Crystal & System & Theory & Remark & log10 of the site-normalized net reaction rate in s⁻¹ at 150 °C, with competing channels neglected & log10 of the site-normalized net reaction rate in s⁻¹ at 250 °C, with competing channels neglected & log10 of the site-normalized net reaction rate in s⁻¹ at 350 °C, with competing channels neglected \\
\hline
amorphous InGaZnO₄ with 6.9×10¹⁴ OH/cm² & reaction O-H* + HfCl4 → O-HfCl3* + HCl at a full inhibitor layer of (dimethylamino)trimethylsilane (bound by SiMe3(NMe2) + H* → SiC3H9* + C2H7N; 3.4 per nm²), less one molecule per cell,, surface cell area 1.16 nm², p = 10 Pa & transition-state theory on r2SCAN+rVV10 & not checked against measurements; from a constrained structure, not a true saddle; one patch of a glass that a learned potential made; the rate leaves out the wait in a deeper state, so may be far too fast; the slab has a lower form; the top may be a constrained point on the way into the layer; with estimated vibrations & 1.0 & 0.6 & 0.5 \\